[r²SCAN] corundum-type Mg4Ta2O9, +3% biaxial strain in the (11-20) plane: E_strained − E_unstrained = 17.02 meV atom⁻¹, half-trace of the in-plane stress tensor (compression negative) = 8.396 GPa
[CHGNet 0.3.0 (machine-learned potential)] orthorhombic In4NAs3 (Pmm2), +1% biaxial strain in the (010) plane: E_strained − E_unstrained = 0.663 meV atom⁻¹, half-trace of the in-plane stress tensor (compression negative) = 0.395 GPa
[PET-OMat-S (machine-learned potential)] NbO2 (I41/amd), -3% biaxial strain in the (001) plane: E_strained − E_unstrained = 49.66 meV atom⁻¹, half-trace of the in-plane stress tensor (compression negative) = -23.25 GPa
[GGA-PBEsol] Ge3Si (C2/m), -1% biaxial strain in the (001) plane: E_strained − E_unstrained = 2.145 meV atom⁻¹, half-trace of the in-plane stress tensor (compression negative) = -1.575 GPa
[PET-OMat-S (machine-learned potential)] trigonal Li3LaBi2 (P-3m1), +2% biaxial strain in the (0001) plane, other dimensions held: E_strained − E_unstrained = 5.330 meV atom⁻¹, half-trace of the in-plane stress tensor (compression negative) = 1.658 GPa
[GGA-PBEsol] Pb3S2Se (Immm), +0.75% uniaxial strain along [100]: E_strained − E_unstrained = 0.287 meV atom⁻¹, σ (uniaxial, tension positive) = 0.462 GPa
[r2SCAN+D3(BJ)-ATM] In3GaPSb3 (Pmm2), +2.25% biaxial strain in the (001) plane, other dimensions held: E_strained − E_unstrained = 10.41 meV atom⁻¹, half-trace of the in-plane stress tensor (compression negative) = 2.312 GPa
[SevenNet-l3i5 (machine-learned potential)] monoclinic RuRh3Co2 (C2/m), +2.4% biaxial strain in the (001) plane: E_strained − E_unstrained = 18.37 meV atom⁻¹, half-trace of the in-plane stress tensor (compression negative) = 8.612 GPa
[GFN1-xTB (tight binding)] Ga3PAs2 (Imm2), -2.25% uniaxial strain along [001], other dimensions held: E_strained − E_unstrained = 3.399 meV atom⁻¹, σ (uniaxial, tension positive) = -2.073 GPa
[MACE-MPA-0 (machine-learned potential)] HfVS4, two-dimensional (2D) nanosheet, -1.6% uniaxial strain in its plane, at right angles to a shortest lattice vector: E_strained − E_unstrained = 1.856 meV atom⁻¹, uniaxial stress as force per unit width (positive for tension) = -1.084 N/m
[EAM (force field)] CoAgCu3 (Imm2), -1.5% uniaxial strain along [010] (remark: doubtful: it relaxed to a cell whose proportions differ from the given one's by over 8%): E_strained − E_unstrained = 0.233 meV atom⁻¹, σ (uniaxial, tension positive) = -0.373 GPa
[GGA-PBEsol] monoclinic ordered Sc0.25In0.75N (Cm), +2.4% biaxial strain in the (001) plane: E_strained − E_unstrained = 10.31 meV atom⁻¹, half-trace of the in-plane stress tensor (compression negative) = 4.577 GPa
[SCC-DFTB (tight binding)] cubic C (carbon) (Fd-3m), +1.8% shear strain between [110] and [001]: E_strained − E_unstrained = 3.626 meV atom⁻¹, shearing stress = 11.47 GPa
[SevenNet-l3i5 (machine-learned potential)] monoclinic ordered IrNi3Ge0.5Si3.5 (Pm), +1% biaxial strain in the (001) plane, other dimensions held: E_strained − E_unstrained = 3.219 meV atom⁻¹, half-trace of the in-plane stress tensor (compression negative) = 3.860 GPa
[GGA-PBEsol] Cs2ClBr (P4/mmm), +3.6% biaxial strain in the (001) plane, other dimensions held: E_strained − E_unstrained = 10.01 meV atom⁻¹, half-trace of the in-plane stress tensor (compression negative) = 1.299 GPa
[PET-MAD-S 1.6+D3(BJ) (machine-learned potential)] orthorhombic TaNbO5 (Pmn2_1), +1.5% biaxial strain in the (010) plane, other dimensions held: E_strained − E_unstrained = 8.907 meV atom⁻¹, half-trace of the in-plane stress tensor (compression negative) = 6.639 GPa